With r2SCAN, we obtain for NiTcO3 (R3c) a formation energy per atom of -1.45 eV/atom.
Calculations on Ba3YBi2 (P4/mmm) (no spin) with r2SCAN yield a formation energy per atom of -0.91 eV/atom.
Calculations on Zr2Nb2MoB4 (Immm) (no spin) with r2SCAN yield a formation energy per atom of -0.69 eV/atom.
Calculations on SmPdAs (P-62m) with PBE yield a formation energy per atom of -1.16 eV/atom.
Calculations on ScNiB4 (Cmmm) with r2SCAN yield a formation energy per atom of -0.60 eV/atom.
Calculations on Rb2Au3 (R-3m) with r2SCAN yield a formation energy per atom of -0.26 eV/atom.
With r2SCAN, we obtain for Ti2Cu2Be15 (R-3m) a formation energy per atom of -0.20 eV/atom.
Calculations on ZrNiRu2B2 (Cmmm) with r2SCAN yield a formation energy per atom of -0.57 eV/atom.
With PBE, we obtain for LuB3O6 (P6_3/mmc) a formation energy per atom of -2.68 eV/atom.
With r2SCAN, we obtain for CoNi2Be7 (P4/mmm) a formation energy per atom of -0.25 eV/atom.
With PBE, we obtain for LiTi2Al (Fm-3m) a formation energy per atom of -0.05 eV/atom.
Calculations on CsSnBrCl2 perovskite (P4/mmm) with r²SCAN+rVV10 yield a formation energy per atom of -1.58 eV/atom.
Calculations on CsCuI3 (I4/mmm) with r2SCAN yield a formation energy per atom of -0.83 eV/atom.
With r2SCAN, we obtain for LiMnCl3 (P1) a formation energy per atom of -1.79 eV/atom.
Calculations on LiHfCuP2 (P3m1) with r2SCAN yield a formation energy per atom of -0.89 eV/atom.
With PBE, we obtain for TiAuB (P-3m1) a formation energy per atom of -0.67 eV/atom.